surface reaction HCOOH(ads) → HCOO(ads) + H(ads) on Cp-covered Ru(0001) (1.9 Cp nm⁻²), 1.59 nm² surface supercell by harmonic transition-state theory on RPBE//rev-vdW-DF2 => 200 °C forward rate constant, log10(k/s⁻¹) 12.7, 300 °C forward rate constant, log10(k/s⁻¹) 12.8, 400 °C forward rate constant, log10(k/s⁻¹) 12.9, log10 of the backward rate constant in site⁻¹ s⁻¹ at 300 °C and unit coverages 3.0